Computed values

With rev-vdW-DF2//r²SCAN+rVV10, we obtain for the reaction Zn(PEt3)* + PEt3(g) → Zn(PEt3)2* at a top Zn atom (originally bonded to 4 Cl) on exposed (100) plane of delta-phase ZnCl2 (1.82 nm² supercell) (remark: not checked against measurements) a reaction energy for uptake of the ligand of -0.75 eV.

With ωB97M-V//r²SCAN+rVV10, we obtain for the reaction Ga* + F* + HNMe2(g) → Ga(NMe2)* + HF(g) at a top Ga atom (originally bonded to 3 N and 3 F) on GaN(0001) with 0.75 ML F (relative to top-layer Ga) (1.40 nm² supercell) (remark: not checked against measurements; the polar slab has an unscreened field) a reaction energy for uptake of the ligand of -0.08 eV.

Calculations on the reaction Mg* + F* + NH3(g) → Mg(NH2)* + HF(g) at a top Mg atom (originally bonded to 5 F) on MgF2(110) (1.58 nm² cell) with HSE06-D3(BJ)//r²SCAN+rVV10 (remark: not checked against measurements; a state may be metastable) yield a reaction energy for uptake of the ligand of 1.77 eV.

With rev-vdW-DF2//r²SCAN+rVV10, we obtain for the reaction Mn(NMe3)* + NMe3(g) → Mn(NMe3)2* at a top Mn atom (originally bonded to 5 Cl) on MnCl2(10-14) (1.58 nm² cell) (remark: not checked against measurements; a state may be metastable) a reaction energy for uptake of the ligand of -0.37 eV.